Within r2SCAN meta-GGA, MgNb3O8 in Cm is found to have a per-atom electron population of the occupied Nb(4d) states of 2.6, a band center ε_4d − E_VBM of occupied Nb states of -6.58 eV, a per-atom electron population of the occupied O(2p) states of 4.9 and a band center ε_2p − E_VBM of occupied O states of -5.62 eV. NiGeTaO6 in P4_2nm was studied in r²SCAN+U, where its per-atom electron population of the occupied Ni(3d) states equals 8.0, its band center ε_3d − E_VBM of occupied Ni states equals -3.45 eV, its per-atom electron population of the occupied Ge(4s) states equals 0.6, its band center ε_4s − E_VBM of occupied Ge states equals -8.04 eV, its per-atom electron population of the occupied Ge(4p) states equals 0.9 and its band center ε_4p − E_VBM of occupied Ge states equals -5.20 eV. MgIrPtB in Amm2 was studied in r2SCAN meta-GGA, where its elastic constant C44 equals 73.4 GPa, its elastic constant C55 equals 81.4 GPa and its elastic constant C66 equals 79.4 GPa. RhCuAuZn in Pmmm was studied in r2SCAN meta-GGA, where its bare intraband plasma frequency ħω_p equals 5.35 eV, its lowest of the three principal unscreened plasma energies equals 5.09 eV, its plasmonic FOM (−Re ε/Im ε) at 633 nm equals 0.18, its percentage of solar radiation absorbed by an opaque slab equals 40 %, its light transmittance τ_v of a 10 nm layer equals 26 % and its width of the hyperbolic region equals 0.00 eV. Within r2SCAN meta-GGA, Cu5GeP in P4/mmm is found to have a d_NN(Cu–P) of 2.34 Å, a nearest-neighbour spacing d(Cu–Cu) of 2.57 Å and a d_NN(Cu–Ge) of 2.57 Å. hexagonal caesium copper trichloride in P6_122 was studied in r²SCAN+rVV10, where its separation of the two highest valence bands in the VBM spin channel equals 0.00 eV. Ti6RhGe2 in P-62m was studied in r2SCAN meta-GGA, where its volume scaling exponent of the magnetic moment equals 3.68 and its modulus of hydrostatic compression equals 135 GPa. Within r2SCAN meta-GGA, Zr3NiPd3As4 in Pm is found to have a resistivity–mean free path product along the worst axis of 221 ×10⁻¹⁶ Ω m². Within r²SCAN+rVV10, SrPb2USe6 in R3 is found to have a calculated smallest same-k valence-to-conduction gap with SOC of 0.63 eV. Within HSE06 hybrid DFT, La15Ni8O32 in Cm is found to have a calculated spin-resolved band gap (one channel) of 3.97 eV. hcp lanthanum metal in P6_3/mmc was studied in r2SCAN meta-GGA, where its nearest-neighbour spacing d(La–La) equals 3.79 Å. Within r2SCAN meta-GGA, Pd13Pt2 in P-1 is found to have a μ_Pt of 0.55 μB. Ti4InC2S in P-6m2 was studied in r2SCAN meta-GGA, where its modulus of rigidity equals 121 GPa, its elastic modulus equals 288 GPa, its Poisson's ratio equals 0.19, its ρ_calc equals 5.47 g/cm3, its modulus of hydrostatic compression equals 156 GPa and its universal anisotropy equals 0.01. Within r²SCAN+U, CaMg30VO32 in P4/mmm is found to have a spin splitting between the valence band edges of 3.04 eV and a fully spin-polarised energy range at the bottom of the conduction band of 0.05 eV. Na3Mn(CO3)(PO4) in P21/m was studied in r²SCAN+U shifted to the HSE06 gap, where its long-wavelength index of refraction equals 1.58, its electronic dielectric constant equals 2.49, its 589 nm refractive index equals 1.59, its Δn (long-wavelength limit) equals 0.069, its refractive-index anisotropy at 589 nm equals 0.072 and its Abbe number equals 63. In the lab, it shows a refractive index of 1.563 (sidorenkite, at 589 nm). ordered In0.5Al0.5F3 in C2/m was studied in r²SCAN+rVV10 shifted to the HSE06 gap, where its long-wavelength index of refraction equals 1.45, its electronic dielectric constant equals 2.11, its 589 nm refractive index equals 1.46, its Δn (long-wavelength limit) equals 0.051, its refractive-index anisotropy at 589 nm equals 0.052 and its Abbe number equals 97.